First-principles data

K4CdPu3O12 [Im-3m] by r²SCAN → magnetization M 0.30 μB/atom